DFT results

Formula, Symmetry, Case, Functional, Remark, Result
Ge3Si8P, Cm, far pair, DFT (PBE), "doubtful: the cells may differ in a second way, such as a distortion that only some of them made, so their differences needn't come from the stated change", pair interaction energy E_int (negative values indicate attraction) 0.001 eV
Zn2SnGeN4, Pc, "Sb substituting for Ge, 1 in 4", PET-OMat-S+D3(BJ) (machine-learned potential), -, ΔE_sub 2.14 eV
Li2AuP, P-3m1, "neutral Au vacancy, under +1.2% of biaxial strain in the (0001) plane (on the ordered crystal's own axes), 72-atom cell", PBE+D3(BJ), -, D(E) averaged from about 0.4 eV below to about 0.4 eV above E_F 0.080 states/eV per atom
TaNbN, P31m, "neutral H interstitial, 27-atom cell, from the pure elements", MACE-MPA-0 (machine-learned potential), -, ΔE_f -0.31 eV
β-tin elemental silicon(001), -, d_slab = 5.3 Å, DFT-LDA, -, D(E) averaged from about 0.4 eV below to about 0.4 eV above E_F 0.386 states/eV per atom
1T-TiTe2, P-3m1, "sheet, 1 layer", DFT-LDA, doubtful: it includes the strain energy of another functional's geometry, heat of formation -0.67 eV per atom
LaYAl2O6, R32, "Si substituting for Al, 1 in 8", PET-OMat-S (machine-learned potential), -, ΔE_sub 1.94 eV
Sn2SSe, R-3m, "(11-20) surface, 8.3 Å film", DFT (PBEsol), -, surface energy γ 0.28 J m-2